Simulation summary

Mn-Co compound Mn5Co (space group Cmmm, No. 65) by MEAM (force field) => V/N 12.1 Å³ per atom
MgCd3Zn2O6 (magnesium cadmium zinc oxide) (space group R3, No. 146) by PBEsol => calculated maximum bandgap in the neighbourhood of the Fermi energy 0.278 eV, calculated energy separation between the highest filled and lowest empty states 0.278 eV
Li2NiCuO4 (lithium nickel copper oxide) (space group P2/m, No. 10), neutral vacant oxygen site (3-fold site), 32 atoms per supercell by r2SCAN => mean outward relaxation of the nearest neighbours around the defect -0.043 angstrom, maximum atomic displacement in the host lattice 0.231 angstrom
In3Al2P3Sb2 (space group Cm, No. 8) by r2SCAN => V/N 26.8 Å³ per atom
La4SnSb2 (lanthanum tin antimonide) (space group I-42d, No. 122), neutral tin antisite on the antimony site, 28-atom supercell, referenced to the pure elements by BEEF-vdW (remark: doubtful: it includes the strain energy of another functional's geometry) => energy of formation 0.83 eV
Be4FeSi (beryllium iron silicide) (space group F-43m, No. 216) by r2SCAN => calculated maximum bandgap in the neighbourhood of the Fermi energy 0.868 eV, calculated energy separation between the highest filled and lowest empty states 0.868 eV
YRu6As4 (yttrium ruthenium arsenide) (space group P-6m2, No. 187), neutral vacant ruthenium site (12-fold site), 33 atoms per supercell by r²SCAN+D3(BJ) => average DOS within approximately ±0.4 eV of the Fermi level 0.548 states/eV per atom
Ba2ZrGeO6 (space group Fm-3m, No. 225), neutral vacant germanium site, 40 atoms per supercell by r2SCAN (remark: doubtful: the moment doesn't fit the electron count, so bands are partly filled on this k-mesh) => net spin magnetisation per cell 3.333 μ_B, highest spin magnetic moment among all atomic sites 0.477 μ_B
Ga5N2As2Sb (space group Cm, No. 8) by r2SCAN => V/N 18.5 Å³ per atom
Co-Au-Cu-Sn compound CoAu2Cu3Sn6 (space group P3m1, No. 156), substitutional zinc impurity at the copper site (next to 1 Co, 1 Cu and 6 Sn), sublattice concentration 1/9 by SevenNet-0 (machine-learned potential) => energy of substitution -0.18 eV
CaP3 (calcium phosphide) (space group C2/m, No. 12), (100) surface plane, 7.9 Å thin film by HSE12s => VBM depth below vacuum 4.30 eV
Mg-Co-Ga compound Mg2Co3Ga (space group P63/mmc, No. 194), (10-10) surface plane, 8.4 Å thin film by PBEsol => average DOS within approximately ±0.2 eV of the Fermi level 0.988 states/eV per atom, spin polarization P close to the Fermi level -50.18 %, highest spin magnetic moment among all atomic sites 1.373 μ_B
Mo2SSe2Te, neutral vacant selenium site (site 1 of 2) in a sheet, 36 atoms per supercell by r2SCAN (remark: doubtful) => electron affinity (EA) 3.92 eV
Ga5AlN3P3 (space group Cm, No. 8), neutral vacant gallium site (next to 4 P), 36-atom supercell, referenced to the pure elements by MS1 (remark: doubtful: it includes the strain energy of another functional's geometry) => energy of formation 2.54 eV
Sr4GaSi3 (strontium gallium silicide) (space group Pmm2, No. 25) by vdW-DF3-opt1 (remark: doubtful: the average over energy may be far from the value at the Fermi level itself, and can even change the other way) => average DOS within approximately ±0.4 eV of the Fermi level 0.430 states/eV per atom
Ir-Co-Ni-Ga compound IrCo2NiGa4 (space group R-3m, No. 166), (10-10) surface plane, 3.6 Å thin film by vdW-DF-C09 (remark: doubtful) => WF 4.24 eV
Sc2CoSnO6 (scandium cobalt tin oxide) (space group R3, No. 146), neutral scandium antisite on the cobalt site, 40-atom supercell, referenced to the pure elements by LDA (remark: doubtful: it includes the strain energy of another functional's geometry) => energy of formation -7.42 eV
A15 V3Pd (space group Pm-3n), Ga substituting for Pd, 25% Ga by PBEsol+DMFT => maximum dynamically screened moment of a d shell in the paramagnetic state 0.330 μ_B, max. instantaneous d moment 1.947 μ_B
CuSnSb (copper tin antimonide) (space group P3m1, No. 156), neutral tin self-interstitial, 27-atom supercell, referenced to the pure elements by r²SCAN+SOC (remark: doubtful: it includes the strain energy of another functional's geometry) => energy of formation -0.13 eV
In2Ga3Al3P8 (indium gallium aluminum phosphide) (space group Pm, No. 6), substitutional germanium impurity at the indium site (site 1 of 2), sublattice concentration 1/4 by r2SCAN => energy of substitution 1.45 eV
Sr-La-Y-Co compound SrLaY2Co (space group P4/mmm, No. 123) by r²SCAN+rVV10+SOC => average DOS within approximately ±0.4 eV of the Fermi level 1.084 states/eV per atom
Nb2WMoSe8 (niobium tungsten molybdenum selenide) (space group P1, No. 1), neutral vacant niobium site (site 1 of 2), 24-atom supercell, referenced to the pure elements by r²SCAN-L (remark: doubtful: it includes the strain energy of another functional's geometry) => energy of formation 4.83 eV
Ce-Pd-In compound CePd2In (space group P63/mmc, No. 194) by HSE06 => calculated band gap 0.00 eV [expt.: band gap 0 eV (a metal, no gap)]
Au4FBr3 (space group Cmm2, No. 35), substitutional zinc impurity at the gold site (next to 2 Br), sublattice concentration 1/16 by HSE06+D3(BJ) => calculated maximum bandgap in the neighbourhood of the Fermi energy 1.467 eV, calculated energy separation between the highest filled and lowest empty states 0.000 eV
Ir3Si (iridium silicide) (space group I4/mcm, No. 140), substitutional hafnium impurity at the iridium site (13-fold site), sublattice concentration 1/24 by r2SCAN => average DOS within approximately ±0.4 eV of the Fermi level 0.525 states/eV per atom
Pd-Ni compound Pd3Ni, slab model of the (0001) surface, approximately 9 Å thick, with Co on the outermost Pd sites by SOGGA => calculated band gap 0.00 eV
Hf4ZrS4Se6 (space group Cm) by r²SCAN+D3(BJ) => V/N 24.2 Å³ per atom
Ca3HfTi2Ir3Ga3 (space group Imm2, No. 44) by AM05 (remark: doubtful) => average electron effective mass 1.00 m0
double perovskite Ba2LaIrO6 (space group R-3, No. 148), substitutional nitrogen impurity at the oxygen site, sublattice concentration 1/18 by PBEsol => average DOS within approximately ±0.4 eV of the Fermi level 0.419 states/eV per atom, spin polarization P close to the Fermi level -39.16 %, net spin magnetisation per cell 2.974 μ_B, highest spin magnetic moment among all atomic sites 0.931 μ_B
MgZn2S2Se (space group Imm2, No. 44), (010) surface plane, 11.8 Å thin film by vdW-DF2 => electron affinity (EA) 3.89 eV
greenockite (CdS), substitutional iridium impurity at the cadmium site, sublattice concentration 1/18 by SCAN+rVV10 (remark: doubtful: it includes the strain energy of another functional's geometry) => energy of substitution 3.73 eV
Pb4CdTe5 (lead cadmium telluride), slab model of the (100) surface, approximately 8 Å thick, {322} in cubic notation, with sulfur replacing the outermost tellurium by WC => VBM depth below vacuum 4.50 eV